Computed values

## polar Pca2_1 Hf₀.₅Zr₀.₅O₂(001) slab between the Ta faces of two TaN(111) electrodes shorted together, 8 cation planes thick, ordered alloy, rock-salt TaN strained to fit the film, abrupt single-domain model, polarization counted from cubic fluorite, with 1/2 O removed and 1/2 F added for each outermost cation at its top interface, polarized away from the top interface, at the interface that the polarization points toward
r2SCAN+rVV10 results
remark: not checked against measurements
areal density of contacts from the film's Hf to the electrode's Ta: 13.9 per nm²
shortest length of contacts from the film's Hf to the electrode's Ta: 2.91 Å
mean length of contacts from the film's Hf to the electrode's Ta: 3.30 Å